| compound | case | theory | remark | result |
|---|---|---|---|---|
| gaseous Mn(MeCp)(CO)2 | name: dicarbonyl(methylcyclopentadienyl)manganese | binary-encounter-Bethe (BEB) theory on G0W0 levels//ωB97X-D3(BJ) | not checked against measurements; a ground state's spin is unsure | electron-impact ionization rate coefficient (Maxwellian electrons, kT = 2 eV) 1.1e-15 m³/s; electron-impact ionization rate coefficient (Maxwellian electrons, kT = 3 eV) 6.5e-15 m³/s; electron-impact ionization rate coefficient (Maxwellian electrons, kT = 5 eV) 3.5e-14 m³/s; electron-impact ionization rate coefficient (Maxwellian electrons, kT = 10 eV) 1.7e-13 m³/s |
| gaseous Hf(SH)2 | name: bis(sulfanyl)hafnium | binary-encounter-Bethe (BEB) theory on G0W0 levels//ωB97X-D3(BJ) | not checked against measurements | electron-impact ionization rate coefficient (Maxwellian electrons, kT = 2 eV) 1.3e-15 m³/s; electron-impact ionization rate coefficient (Maxwellian electrons, kT = 3 eV) 7.4e-15 m³/s; electron-impact ionization rate coefficient (Maxwellian electrons, kT = 5 eV) 3.5e-14 m³/s; electron-impact ionization rate coefficient (Maxwellian electrons, kT = 10 eV) 1.4e-13 m³/s |
| gaseous SnH3Et | name: ethyltrihydridotin | binary-encounter-Bethe (BEB) theory on G0W0 levels//ωB97X-D3(BJ) | not checked against measurements | electron-impact ionization rate coefficient (Maxwellian electrons, kT = 2 eV) 2.8e-16 m³/s; electron-impact ionization rate coefficient (Maxwellian electrons, kT = 3 eV) 2.5e-15 m³/s; electron-impact ionization rate coefficient (Maxwellian electrons, kT = 5 eV) 1.7e-14 m³/s; electron-impact ionization rate coefficient (Maxwellian electrons, kT = 10 eV) 8.7e-14 m³/s |
| gaseous Mo(EtCp)(CO)2 | name: dicarbonyl(ethylcyclopentadienyl)molybdenum | binary-encounter-Bethe (BEB) theory on Hartree-Fock orbitals with an ωB97M-V threshold | not checked against measurements; its ionization threshold is unsure | electron-impact ionization rate coefficient (Maxwellian electrons, kT = 2 eV) 1.6e-15 m³/s; electron-impact ionization rate coefficient (Maxwellian electrons, kT = 3 eV) 8.4e-15 m³/s |